First-principles data

According to vdW-DF-cx, cubic calcium zirconium hexafluoride (Fm3̄m, #225) has a heat of formation of -3.9 eV/atom.
According to r²SCAN+rVV10, InGeTe (R3̄m, #166) has a heat of formation of -0.3 eV/atom.
At the r²SCAN+rVV10 level, TiAg2In4 (P4/mmm) shows a heat of formation of -0.1 eV/atom.
According to LAK, AgAlSeS (Cc, #9) has a heat of formation of -0.9 eV/atom.